| compound | space group | functional | result | experimental value |
|---|---|---|---|---|
| Be1 Ge1 Li1 | P-6m2 | PBEsol | density 3.67 g/cm³; electronic DOS g(EF) 0.21 per eV per atom | - |
| Cd1 Pb6 Sr1 | Fm-3m | PBE | density 9.53 g/cm³; decomposition energy ΔEd (compound minus competing phases) 52 meV per atom; atomisation energy per atom 2.64 eV per atom; electronic DOS g(EF) 0.32 per eV per atom | - |
| B2 Bi1 O6 Sm1 | P-1 | r2SCAN | density 6.72 g/cm³; decomposition energy ΔEd (compound minus competing phases) 16 meV per atom | - |
| ScHf3Sn2B4 | P3m1 | r2SCAN | density 9.75 g/cm³; atomisation energy per atom 6.24 eV per atom; electronic DOS g(EF) 0.199 per eV per atom | - |
| MoO3-II | P21/m | r2SCAN+D4 | density 4.76 g/cm³ | MoO3 (orthorhombic, Pnma): density 4.692 g/cm³ |
| rhombohedral antimony selenide | - | r2SCAN+rVV10 | density 5.87 g/cm³; decomposition energy ΔEd (compound minus competing phases) 17 meV per atom; atomisation energy per atom 3.01 eV per atom | Sb2Se3 (Pnma): cohesive energy 2.82 eV per atom (heats of formation); Sb2Se3 (orthorhombic, Pnma): density 5.8 g/cm³ |
| Cu4 K3 Se4 | P-6m2 | r2SCAN+rVV10 | density 4.07 g/cm³; decomposition energy ΔEd (compound minus competing phases) 85 meV per atom; atomisation energy per atom 3.41 eV per atom; electronic DOS g(EF) 0.20 per eV per atom | - |
| trigonal antimony triiodide | - | r2SCAN+D4 | density 4.94 g/cm³; decomposition energy ΔEd (compound minus competing phases) -119 meV per atom | density 4.85 g/cm³ (hexagonal, 297 K) |
| Bi2SnSe4 | R3m | r2SCAN+rVV10 | density 6.87 g/cm³; decomposition energy ΔEd (compound minus competing phases) 35 meV per atom; atomisation energy per atom 3.18 eV per atom; electronic DOS g(EF) 0.00 per eV per atom | - |
| Mg2 Pt1 | I4/mcm | r2SCAN | density 7.18 g/cm³; decomposition energy ΔEd (compound minus competing phases) -33 meV per atom; electronic DOS g(EF) 0.23 per eV per atom | - |
| Li2CaSn | Fm-3m | r2SCAN+rVV10 | density 3.50 g/cm³; decomposition energy ΔEd (compound minus competing phases) -60 meV per atom; atomisation energy per atom 2.82 eV per atom; electronic DOS g(EF) 0.02 per eV per atom | - |
| Pd1 Sn1 Zr1 | F-43m | r2SCAN+rVV10 | density 8.26 g/cm³; decomposition energy ΔEd (compound minus competing phases) -142 meV per atom; atomisation energy per atom 5.50 eV per atom | density 8.32 g/cm³ (AgAsMg type, powder, X-ray density) |
| Ba3 O9 Sb2 Y1 | Immm | r2SCAN | density 6.52 g/cm³; atomisation energy per atom 5.43 eV per atom | - |
| Al1 C2 Li1 N4 | Pnnm | r2SCAN+D4 | density 2.44 g/cm³; decomposition energy ΔEd (compound minus competing phases) 15 meV per atom | - |
| α-zinc metaphosphate | - | r2SCAN | density 3.63 g/cm³; decomposition energy ΔEd (compound minus competing phases) -35 meV per atom; atomisation energy per atom 5.03 eV per atom | ZnP2O6 (amorphous): density 2.88 g/cm³ (melt-quenched glass) |
| Sr2La2P3H | P4/mmm | HSE06 | density 4.16 g/cm³ | - |
| As1 K1 Ru1 | P4/nmm | r2SCAN+rVV10 | density 5.27 g/cm³; decomposition energy ΔEd (compound minus competing phases) -13 meV per atom; atomisation energy per atom 4.00 eV per atom; electronic DOS g(EF) 0.21 per eV per atom | - |
| Ca2 O4 Ti1 | Pbca | r2SCAN | density 3.68 g/cm³; decomposition energy ΔEd (compound minus competing phases) 23 meV per atom; atomisation energy per atom 6.25 eV per atom | - |
| YPd2Be2 | P4/mmm | r2SCAN | density 7.03 g/cm³; atomisation energy per atom 4.57 eV per atom; electronic DOS g(EF) 0.433 per eV per atom | - |
| AgCd(NO2)3 | R3 | r2SCAN | density 2.74 g/cm³; decomposition energy ΔEd (compound minus competing phases) 171 meV per atom; atomisation energy per atom 3.52 eV per atom | - |
| Al2 Mo2 Re1 Si4 | C222 | PBEsol | density 7.42 g/cm³; electronic DOS g(EF) 0.27 per eV per atom | - |
| HfZrCu | Fmmm | r2SCAN | density 9.85 g/cm³; atomisation energy per atom 5.42 eV per atom; electronic DOS g(EF) 0.941 per eV per atom | - |
| Mg1 Na1 P1 | P4/nmm | r2SCAN+rVV10 | density 2.06 g/cm³; decomposition energy ΔEd (compound minus competing phases) -102 meV per atom; atomisation energy per atom 2.92 eV per atom | - |
| Cs2 F4 O1 Ti1 | P4mm | r2SCAN | density 3.87 g/cm³; decomposition energy ΔEd (compound minus competing phases) -18 meV per atom; atomisation energy per atom 4.92 eV per atom | - |